Compound, Case, Theory, Remark, Segregation energy from the same sort of site in bulk Al3Sc (negative if bound) (most stable site) [eV]
Cu_Sc substitution at the Σ5 (310)[001] STGB in Cu3Au-type Al₃Sc, solute concentration per unit boundary area: 0.95 nm⁻², RPBE, not checked against measurements, -0.80